Simulation summary

- rhombohedral CaMgGe2Si2 (space group #160), (11-20) face, slab thickness = 7.7 Å: GGA-PBE CBM depth below vacuum 3.93 eV